DFT results

crystal, space group, case, theory, remark, ionisation energy [eV]
BiSbSeTe2, C2/m, "nanosheet, 1 layer thick", PBE+D3(BJ), -, 5.11
PbSn3O4, Pmm2, "nanosheet, number of layers: 2", revPBE+D3(BJ), doubtful, 4.59
HfO2, Pbca, "(001) surface, thickness t = 10.1 Å", HSE06@PBE, -, 8.37
InGaAlSb3, Imm2, "(100) surface, 4.4 Å film", PBE+D3, -, 4.68
Pb4SnS4Se, I4mm, "(100) surface, 8.5 Å film", r²SCAN+rVV10, -, 4.79
W2Mo2Se3STe4, -, nanosheet, r2SCAN meta-GGA, doubtful, 5.73
Hf2N2O, I4/mmm, "(101) surface, 7.4 Å film", r2SCAN meta-GGA, -, 5.21
monoclinic GaAlO3, C2/m, "(100) surface, 11.5 Å film", DFT-LDA, -, 7.04
Sr2HfZrO6, P21/c, "(001) surface, thickness t = 5.9 Å", DFT (PBE), -, 4.96
Pb3Sn2Se2Te3, Imm2, "(010) surface, thickness t = 12.5 Å", DFT-LDA, -, 4.32
ordered Ga0.5Al0.5N, -, "film, in (11-20) orientation,, about 8 Å thick, with yttrium in place of the outermost aluminum", PW91, -, 3.74
Ga2AlPAs2, I-4m2, "(100) surface, thickness t = 5.9 Å", DFT (PBE), -, 5.20
Ca2NCl, P-3m1, "(11-20) surface, thickness t = 7.2 Å", DFT (PBE), -, 2.62
Ge4P2BrCl, -, nanosheet, DFT (PBEsol), doubtful, 5.39
WSiC2, P3m1, "(11-20) surface, thickness t = 4.6 Å", r²SCAN+rVV10, -, 4.92
CuIn2PS2, I-4m2, "(100) surface, 4.0 Å film", DFT (PBE), -, 5.00